DFT results

At the HSE06 level, Sb on the Zr site ($\mathrm{Sb_{Zr}}$) in monoclinic ZrO$_{2}$ (charge 0, spin 1/2, about C1 symmetry, nucleus: Zr with 7 O at 2.05 to 2.28 Å, 3.89 Å from the atom with the most spin) (remark: this charge is never the stable one; the isotropic part lacks core polarization) shows a ⁹¹Zr anisotropic hyperfine coupling constant b (A∥ = a + 2b) of -1.41 MHz.

At the r2SCAN on HSE06 geometries level, Al on the Zr site ($\mathrm{Al_{Zr}}$) in ordered Hf$_{0.5}$Zr$_{0.5}$O$_{2}$ (space group Pc) (polar orthorhombic phase, Hf and Zr in alternate (001) planes, charge 0, spin 1/2, about C1 symmetry, nucleus: Zr with 7 O at 2.03 to 2.31 Å, 4.79 Å from the atom with the most spin) (remark: a lower, rearranged state exists; the isotropic part lacks core polarization; in a test radical the isotropic part was over 25% off the all-electron value) shows a ⁹¹Zr anisotropic hyperfine coupling constant b (A∥ = a + 2b) of -0.79 MHz.